First-principles data

We ran r2SCAN on r2SCAN+rVV10 geometries on a C atom (in C2H6NSb; bonded to 3 H and N; one of 2 alike) of the adsorbed product of the step O-H* + O-Sb(NMe2)2* → (O)2Sb(NMe2)* + HNMe2 (earlier: Sb(NMe2)3 binds at O-H and loses NMe2 as HNMe2) on amorphous SiO2 with 4.1 OH per nm² (coverage 0.69 per nm²) (remark: one small patch, and a learned potential made the glass; the surface is metastable, as it has a lower form; the product may have lower forms; less sure, as electrons probably drifted into a level that the hole pulls down) and found that its Q_Bader of C (final state, incl. core-hole charge) is -0.74 e and its core-hole-induced increase in the adsorbate's Bader electron count (overestimates CT) is 0.10.